## hexagonal GaN, defect pair of a Mn-on-Ga substitution and a vacant Ga site, charge -3, spin 2, about Cs symmetry, nucleus: Ga with 4 N at 1.85 to 1.99 Å, 3.11 Å from the atom with the most spin, mean of 2 alike
PBEsol on HSE06 geometries results
remark: may be spin-contaminated
quadrupole coupling eQVzz/h of ⁶⁹Ga: -31.2 MHz
net spin on the atom (in its Voronoi cell): 0.011 electrons